CaLa2Co2 [#10]; HSEsol (remark: doubtful: this method may have relaxed the cell to another structure than the given one); cell volume per atom: 26.1 A^3/atom
ScIn2Al [#119]; AM05; cell volume per atom: 20.8 A^3/atom